Simulation summary

Task: estimate the r2SCAN+rVV10 result for the reaction Co(CO)3(NO) → Co(CO)3* + NO* on clean ruthenium (0001) surface (lateral cell area: 1.01 nm²) (remark: the saddle may be that of another motion).
Answer: Bader net atomic charge of the reacting Ru at the saddle point 0.17 e, Bader net atomic charge of the reacting Co at the saddle point 0.55 e and Bader net atomic charge of the reacting N at the saddle point -0.33 e